DFT results

When Pb2MgSnSe4 in P2/m (+1.5% uniaxial strain along [010]) is calculated with DFT-HSE06, the theoretical band gap is 0.23 eV.

We ran DFT (LDA) on CsCl-type CoFe and found that its magnetic moment is 2.17 μB/atom. In experiments on CoFe (Pm-3m), the saturation moment per atom is 2.4 μB (nearly complete atomic order).